Calculated properties

ωB97M-V//r²SCAN+rVV10 gives the reaction MoOF4 → MoOF3* + F* on hydroxylated m-ZrO2(-111) slab carrying 4.5 bridging OH per nm² (1.33 nm² surface unit cell) (remark: r2SCAN+rVV10 missed its lab check on barriers; includes a rearrangement of the surface) an activation barrier (from the adsorbed state) of 1.58 eV.